DFT results

TaTiGe2Si2 in C2/m; r²SCAN; average nearest-neighbor distance at the 10-coordinate Ti site: 2.749 angstrom